formula	symmetry	system	functional	Bader charge of the Be atom in charge state -1 [e]
Ga3AlP4	P-43m	Be substituting for Ga (Be_{Ga}), ordered alloy	DFT-r2SCAN	1.61